DFT results

r2SCAN meta-GGA predicts that interstitial O in a-InGaZnO4 at a reduced density of 4.75 g/cm³ (at a site where it rests at charge 0 as a peroxide ion, with O bonded to Zn at 2.01 Å, In at 2.25 Å, and O bonded to Ga at 1.90 Å, In at 2.27 Å) (remark: a learned potential made the glass; not checked against measurements, and a related check on crystals missed; a single hole may be bound too weakly; one site in one model; includes a lasting rearrangement of the glass; a lower form of another sort isn't counted) has a (0/1−) level's depth below the conduction band minimum of 0.65 eV, a (1−/2−) level's depth below the conduction band minimum of 1.07 eV, a (0/1−) level relative to the valence band maximum of 0.83 eV and a (1−/2−) level relative to the valence band maximum of 0.41 eV.